Calculated properties

Crystal & Symmetry & Method & Result \\
\hline
AlZnAg6 & #187 & r2SCAN & 4d orbital population per Ag atom (occupied states) 9.8; centroid of the occupied Ag 4d PDOS (E_F = 0) -5.19 eV; 3d orbital population per Zn atom (occupied states) 10; centroid of the occupied Zn 3d PDOS (E_F = 0) -7.79 eV; 3p orbital population per Al atom (occupied states) 2.8; centroid of the occupied Al 3p PDOS (E_F = 0) -3.37 eV \\
Nb2Zr4C3S3 & #15 & r2SCAN & 4d orbital population per Zr atom (occupied states) 3.0; centroid of the occupied Zr 4d PDOS (E_F = 0) -3.88 eV; 4d orbital population per Nb atom (occupied states) 4.0; centroid of the occupied Nb 4d PDOS (E_F = 0) -3.64 eV; 2p orbital population per C atom (occupied states) 3.3; centroid of the occupied C 2p PDOS (E_F = 0) -4.03 eV \\
VO5Se & #15 & r2SCAN & 3d orbital population per V atom (occupied states) 2.9; mean energy of the filled vanadium 3d states measured from the valence band edge -3.37 eV; 4p orbital population per Se atom (occupied states) 1.4; mean energy of the filled selenium 4p states measured from the valence band edge -7.27 eV; 2p orbital population per O atom (occupied states) 4.8; mean energy of the filled oxygen 2p states measured from the valence band edge -3.93 eV \\
C14H17F2NO4 & #2 & r2SCAN+rVV10 & 2p orbital population per C atom (occupied states) 2.6; mean energy of the filled carbon 2p states measured from the valence band edge -5.30 eV; 1s orbital population per H atom (occupied states) 0.7; mean energy of the filled hydrogen 1s states measured from the valence band edge -5.20 eV; 2p orbital population per O atom (occupied states) 4.4; mean energy of the filled oxygen 2p states measured from the valence band edge -4.24 eV \\